| compound | space group | system | theory | remark | density of states within about 0.4 eV of the Fermi level [states/eV per atom] |
|---|---|---|---|---|---|
| LaPt2Y | Amm2 | Zr-on-La substitution, 1 in 6 | GAM | doubtful: it relaxed to a cell whose proportions differ from the given one's by over 8% | 0.730 |
| CuLa3 | Pnma | Sr-on-La substitution (15-fold site), 1 in 24 | HSE | - | 0.973 |